Simulation summary

With r2SCAN, we obtain for monoclinic Na2YIrO6 in P2_1/c a field gradient Vzz (Na) of -0.68 ×10²¹ V/m², a field gradient's asymmetry (Na) of 0.08, a quadrupole coupling size (Na) of 1.70 MHz, a highest NQR line (Na) of 0.850 MHz, a field gradient Vzz (Y) of 1.93 ×10²¹ V/m² and a field gradient's asymmetry (Y) of 0.68.

With r²SCAN+U, we obtain for rhombohedral Mn3Nb(PO4)6 in R3 a field gradient Vzz (Nb) of 0.04 ×10²¹ V/m², a field gradient's asymmetry (Nb) of 0.00, a quadrupole coupling size (Nb) of 0.340 MHz and a highest NQR line (Nb) of 0.057 MHz.

With r2SCAN, we obtain for cubic LuGaF6 in Fm-3m a field gradient Vzz (Lu) of 0.00 ×10²¹ V/m², a field gradient Vzz (Ga) of 0.00 ×10²¹ V/m², a field gradient Vzz (F) of 10.8 ×10²¹ V/m² and a field gradient's asymmetry (F) of 0.00.

With r2SCAN, we obtain for KNaNbF6 in C2/c a field gradient Vzz (K) of -0.51 ×10²¹ V/m², a field gradient's asymmetry (K) of 0.34, a quadrupole coupling size (K) of 0.746 MHz, a highest NQR line (K) of 0.380 MHz, a field gradient Vzz (Na) of 0.42 ×10²¹ V/m² and a field gradient's asymmetry (Na) of 0.02.

Calculations on tetragonal C24H20AlCl4P in I-4 with r²SCAN+rVV10 yield a field gradient Vzz (Al) of 0.50 ×10²¹ V/m², a field gradient's asymmetry (Al) of 0.00, a quadrupole coupling size (Al) of 1.75 MHz, a highest NQR line (Al) of 0.526 MHz, a field gradient Vzz (P) of -0.014 ×10²¹ V/m² and a field gradient's asymmetry (P) of 0.00.

With r2SCAN, we obtain for tetragonal HfTi2Ga2 in P4/mbm a field gradient Vzz (Hf) of 1.16 ×10²¹ V/m², a field gradient's asymmetry (Hf) of 0.00, a quadrupole coupling size (Hf) of 94.9 MHz, a highest NQR line (Hf) of 20.3 MHz, a field gradient Vzz (Ti) of -2.70 ×10²¹ V/m² and a field gradient's asymmetry (Ti) of 0.42.

With r2SCAN, we obtain for monoclinic PtAuTeO6 in C2/c a field gradient Vzz (Te) of -15.7 ×10²¹ V/m² and a field gradient's asymmetry (Te) of 0.63.

Calculations on rhombohedral Sm4Ge3S12 in R3c with r2SCAN yield a field gradient Vzz (Ge) of 4.84 ×10²¹ V/m², a field gradient's asymmetry (Ge) of 0.73, a quadrupole coupling size (Ge) of 23.0 MHz and a highest NQR line (Ge) of 3.65 MHz.

Calculations on rhombohedral Rb3Ce3NpS8 in R-3m with r²SCAN+rVV10 yield a field gradient Vzz (Rb) of -5.13 ×10²¹ V/m², a field gradient's asymmetry (Rb) of 0.31, a quadrupole coupling size (Rb) of 16.6 MHz and a highest NQR line (Rb) of 8.41 MHz.

Calculations on farringtonite (Mg3(PO4)2) with r2SCAN yield a field gradient Vzz (P) of -1.18 ×10²¹ V/m² and a field gradient's asymmetry (P) of 0.41.

With r2SCAN, we obtain for monoclinic RbAcHgO3 in P2_1/m a field gradient Vzz (Rb) of -5.90 ×10²¹ V/m², a field gradient's asymmetry (Rb) of 0.74, a quadrupole coupling size (Rb) of 19.0 MHz, a highest NQR line (Rb) of 10.3 MHz, a field gradient Vzz (Ac) of 32.6 ×10²¹ V/m² and a field gradient's asymmetry (Ac) of 0.44.

With r²SCAN+U, we obtain for Cs2NiIrO6 in P-3m1 a field gradient Vzz (Cs) of 5.94 ×10²¹ V/m², a field gradient's asymmetry (Cs) of 0.02, a quadrupole coupling size (Cs) of 0.492 MHz, a highest NQR line (Cs) of 0.105 MHz, a field gradient Vzz (Ni) of 3.04 ×10²¹ V/m² and a field gradient's asymmetry (Ni) of 0.01.

Calculations on cubic K2TeBr6 with r²SCAN+rVV10 yield a field gradient Vzz (K) of 0.00 ×10²¹ V/m², a field gradient Vzz (Te) of 0.00 ×10²¹ V/m², a field gradient Vzz (Br) of 35.3 ×10²¹ V/m², a field gradient's asymmetry (Br) of 0.00, a quadrupole coupling size (Br) of 263 MHz and a highest NQR line (Br) of 132 MHz.

Calculations on tetragonal CuAuSn in I4/mmm with r2SCAN yield a field gradient Vzz (Cu) of -3.44 ×10²¹ V/m², a field gradient's asymmetry (Cu) of 0.61, a quadrupole coupling size (Cu) of 18.3 MHz, a highest NQR line (Cu) of 9.69 MHz, a field gradient Vzz (Sn) of -8.43 ×10²¹ V/m² and a field gradient's asymmetry (Sn) of 0.00.

With r2SCAN, we obtain for orthorhombic ZrPtAl2 in Pnma a field gradient Vzz (Zr) of -1.56 ×10²¹ V/m², a field gradient's asymmetry (Zr) of 0.22, a quadrupole coupling size (Zr) of 6.64 MHz and a highest NQR line (Zr) of 1.97 MHz.

Calculations on monoclinic Co3(BO3)(PO4) in Cm with r²SCAN+U yield a field gradient Vzz (B) of 2.65 ×10²¹ V/m², a field gradient's asymmetry (B) of 0.08, a quadrupole coupling size (B) of 2.60 MHz and a highest NQR line (B) of 1.30 MHz.

With r²SCAN+rVV10, we obtain for CuGaZrTe3 in P21/m a field gradient Vzz (Cu) of 1.65 ×10²¹ V/m², a field gradient's asymmetry (Cu) of 0.31, a quadrupole coupling size (Cu) of 8.76 MHz, a highest NQR line (Cu) of 4.45 MHz, a field gradient Vzz (Ga) of -2.26 ×10²¹ V/m² and a field gradient's asymmetry (Ga) of 0.62.

With r²SCAN+rVV10, we obtain for monoclinic C7H3NO4Pb in P2_1/c a field gradient Vzz (Pb) of 6.26 ×10²¹ V/m², a field gradient's asymmetry (Pb) of 0.98, a field gradient Vzz (N) of -7.85 ×10²¹ V/m², a field gradient's asymmetry (N) of 0.25, a quadrupole coupling size (N) of 3.88 MHz and a highest NQR line (N) of 3.15 MHz.

With r2SCAN, we obtain for rhombohedral CaNb(BO3)2 in R-3 a field gradient Vzz (Ca) of -1.95 ×10²¹ V/m², a field gradient's asymmetry (Ca) of 0.45, a quadrupole coupling size (Ca) of 1.92 MHz, a highest NQR line (Ca) of 0.403 MHz, a field gradient Vzz (Nb) of 9.54 ×10²¹ V/m² and a field gradient's asymmetry (Nb) of 0.71.

With r2SCAN, we obtain for monoclinic SrPtSn in C2/m a field gradient Vzz (Sr) of -5.07 ×10²¹ V/m², a field gradient's asymmetry (Sr) of 0.20, a quadrupole coupling size (Sr) of 37.4 MHz, a highest NQR line (Sr) of 6.21 MHz, a field gradient Vzz (Sn) of 17.4 ×10²¹ V/m² and a field gradient's asymmetry (Sn) of 0.91.

Calculations on orthorhombic CaZn in Cmcm with r2SCAN yield a field gradient Vzz (Ca) of 0.57 ×10²¹ V/m², a field gradient's asymmetry (Ca) of 0.76, a quadrupole coupling size (Ca) of 0.559 MHz, a highest NQR line (Ca) of 0.112 MHz, a field gradient Vzz (Zn) of 3.85 ×10²¹ V/m² and a field gradient's asymmetry (Zn) of 0.72.

With r2SCAN, we obtain for tetragonal Y3Pt2Zn in P4/mmm a field gradient Vzz (Zn) of 3.18 ×10²¹ V/m², a field gradient's asymmetry (Zn) of 0.00, a quadrupole coupling size (Zn) of 9.39 MHz and a highest NQR line (Zn) of 2.82 MHz.

With r²SCAN+U, we obtain for monoclinic CaCo2(PO4)2 in C2/c a field gradient Vzz (Ca) of 1.47 ×10²¹ V/m², a field gradient's asymmetry (Ca) of 0.99, a quadrupole coupling size (Ca) of 1.46 MHz and a highest NQR line (Ca) of 0.279 MHz.

Calculations on monoclinic Rb2Li2PdO4 in C2/m with r2SCAN yield a field gradient Vzz (Rb) of -8.42 ×10²¹ V/m², a field gradient's asymmetry (Rb) of 0.16, a quadrupole coupling size (Rb) of 27.2 MHz, a highest NQR line (Rb) of 13.7 MHz, a field gradient Vzz (Li) of -0.27 ×10²¹ V/m² and a field gradient's asymmetry (Li) of 0.17.

Calculations on orthorhombic RbGe2SiP3 in Pmc2_1 with r²SCAN+rVV10 yield a field gradient Vzz (Rb) of -6.48 ×10²¹ V/m², a field gradient's asymmetry (Rb) of 0.97, a quadrupole coupling size (Rb) of 20.9 MHz, a highest NQR line (Rb) of 12.0 MHz, a field gradient Vzz (Si) of -2.84 ×10²¹ V/m² and a field gradient's asymmetry (Si) of 0.01.

Calculations on Sc5PdAu4 in P4/mmm with r2SCAN yield a field gradient Vzz (Pd) of -0.04 ×10²¹ V/m².

Calculations on Y3Cu4Ag2 in C2/m with r2SCAN yield a field gradient Vzz (Ag) of 9.05 ×10²¹ V/m² and a field gradient's asymmetry (Ag) of 0.52.

With r2SCAN, we obtain for tetragonal BaPd4Ga8 in I4/mmm a field gradient Vzz (Ba) of 7.36 ×10²¹ V/m², a field gradient's asymmetry (Ba) of 0.00, a quadrupole coupling size (Ba) of 42.0 MHz, a highest NQR line (Ba) of 21.0 MHz, a field gradient Vzz (Pd) of -3.26 ×10²¹ V/m² and a field gradient's asymmetry (Pd) of 0.47.

Calculations on hexagonal InNbS2 in P-6m2 with r2SCAN yield a field gradient Vzz (In) of 3.61 ×10²¹ V/m², a field gradient's asymmetry (In) of 0.00, a quadrupole coupling size (In) of 67.3 MHz, a highest NQR line (In) of 11.2 MHz, a field gradient Vzz (Nb) of -4.89 ×10²¹ V/m² and a field gradient's asymmetry (Nb) of 0.00.

Calculations on monoclinic TiRh4Pt4 in Cm with r2SCAN yield a field gradient Vzz (Ti) of -0.30 ×10²¹ V/m², a field gradient's asymmetry (Ti) of 0.32, a quadrupole coupling size (Ti) of 1.77 MHz and a highest NQR line (Ti) of 0.374 MHz.

With r2SCAN, we obtain for tetragonal Sc2V2Ge2C in I4/mmm a field gradient Vzz (Sc) of -4.31 ×10²¹ V/m², a field gradient's asymmetry (Sc) of 0.07, a quadrupole coupling size (Sc) of 22.9 MHz, a highest NQR line (Sc) of 4.92 MHz, a field gradient Vzz (V) of -11.0 ×10²¹ V/m² and a field gradient's asymmetry (V) of 0.16.

Calculations on monoclinic Hg2PaF7 in Cc with r²SCAN+rVV10 yield a field gradient Vzz (Pa) of 36.6 ×10²¹ V/m² and a field gradient's asymmetry (Pa) of 0.94.